ScAu2Zn3 (space group #191), 197Au Mössbauer spectrum by r²SCAN => Au Mössbauer ΔE_Q -0.53 mm/s, electric field gradient (EFG) V_zz at gold nuclei -5.00 ×10²¹ V/m², EFG asymmetry parameter η at the Au site 0.00
(NH4)2NaFeF6 (space group #225) by r2SCAN + SOC => m_orb(Fe) for M ∥ c 0.012 μB, orbital moment of Fe for a-axis magnetisation 0.012 μB
Mg3IrSi3 (space group #12) by r²SCAN => electric field gradient (EFG) V_zz at iridium nuclei -18.5 ×10²¹ V/m², EFG asymmetry parameter η at the Ir site 0.61, magnitude of C_Q(Ir) 366 MHz, highest ν_NQR(Ir) 194 MHz
SrCa2RhO5 (space group #71) by HSE06 => max. abs. magnetic moment per Rh atom (within atomic spheres) 0.49 μB, max. abs. magnetic moment per O atom (within atomic spheres) 0.28 μB
Cu2HgSiSe4 (space group #121) by HSE06 + SOC => intrinsic thermopower at 600 K with a scattering rate proportional to the density of states -739 μV K⁻¹, intrinsic thermopower at 900 K with a scattering rate proportional to the density of states -482 μV K⁻¹
Cmce CoGe2(110) on Fm-3m PbS(110) by r2SCAN+rVV10 with HSE06 band edges (remark: this method failed a lab check: a barrier's change between two metals on one substrate) => n-type Schottky barrier height -0.09 eV
MnPtAu2 (space group #139) by r2SCAN + SOC => magnetocrystalline anisotropy constant -0.62 MJ/m³, magnetocrystalline anisotropy (MCA) -0.25 meV per magnetic atom
P42/mnm TaO2(100)/I41md NbAs(001) by r2SCAN+rVV10 (remark: the work of separation and contact potential missed their lab checks) => work of interfacial separation 0.78 J/m^2, Φ(TaO2) − Φ(NbAs) 0.23 eV
Na4Ce3MnS8 (space group #166) by r²SCAN => electric field gradient (EFG) V_zz at manganese nuclei 0.77 ×10²¹ V/m², EFG asymmetry parameter η at the Mn site 0.00, magnitude of C_Q(Mn) 6.14 MHz, highest ν_NQR(Mn) 1.84 MHz
Ag4Au4In (space group #139) by r²SCAN => electric field gradient (EFG) V_zz at gold nuclei -3.33 ×10²¹ V/m², EFG asymmetry parameter η at the Au site 0.77, magnitude of C_Q(Au) 44.0 MHz, highest ν_NQR(Au) 24.1 MHz
MgIr2Ga2 (space group #127) by r²SCAN => magnitude of C_Q(Ir) 304 MHz, highest ν_NQR(Ir) 170 MHz
CsSBr2 (space group #5) by r2SCAN+rVV10 shifted to the HSE06 gap => constringence 5.4
zinc-blende GaAs (space group F-43m), Fe on Ga's site by HSE06 => ZPL of the conduction-band-to-defect transition (initial charge state 0) 0.98 eV, Franck-Condon shift d_FC for capture of an electron by a center of charge 0 0.10 eV, vertical emission energy for radiative electron capture by the 0 state 0.88 eV, emission FWHM at 300 K for electron capture in charge state 0 0.17 eV
SrIrV2O8 (space group P-3m1) by r²SCAN => absolute value of the spin moment μ_S at the Ir site (SOC included) 0.12 μB
Ba3Ir2O9 (space group #167) by r²SCAN => electric field gradient (EFG) V_zz at iridium nuclei -0.68 ×10²¹ V/m², EFG asymmetry parameter η at the Ir site 0.00
WNi14Cu (space group #123) by r2SCAN + SOC => m_orb(W) for M ∥ c 0.023 μB, orbital moment of W for a-axis magnetisation 0.012 μB
ordered CuIn0.5Ga0.5TeSe (space group #5), hydrogen interstitial by HSE06 => transition level ε(+/-) measured from the VBM 0.67 eV, transition level ε(+/-) measured down from the CBM 0.31 eV
I41md NbP(001)/P-4m2 AlGaAs2(100) [zincblende (110)] by r2SCAN+rVV10 => dipole-induced potential shift at the interface -0.17 eV
TiNBr/Bi2Te2S heterobilayer by r2SCAN+rVV10 (remark: unreliable, as it has next to no gap) => interface dipole (ID) 0.109 eV
Ba2InGaS5 (space group #36) by r2SCAN + SOC => intrinsic carrier density at 900 K 5.9e+14 cm^-3
Sc3AuN (space group R-3c) by r²SCAN => electric field gradient (EFG) V_zz at gold nuclei -13.3 ×10²¹ V/m², EFG asymmetry parameter η at the Au site 0.00
Ti3CrPt12 (space group P4/mmm) by r2SCAN + SOC => orbital moment of Cr for a-axis magnetisation 0.056 μB
RbV2MoO8 (space group #2) by r2SCAN+U => energy above the ground-state hull 25 meV/atom
LiZrPt (space group Cmcm) by r²SCAN => electric field gradient (EFG) V_zz at platinum nuclei 7.11 ×10²¹ V/m², EFG asymmetry parameter η at the Pt site 0.92